Computed values

Formula  Space group  System  Theory  Remark  Hole effective mass (harmonic mean over directions) [mₑ]
Mg6GeO8  Fm-3m  +1.6% biaxial strain in the (001) plane  mTASK  doubtful  1.482
C10H18Br2Sb4Te2Sn  P-1  -  LDA  -  1.301